With DFT-r2SCAN, we obtain for Ag₆Au₅Sb (#71) an Ag–Au nearest-neighbor distance of 2.87 Å and an Au–Sb nearest-neighbor distance of 2.95 Å.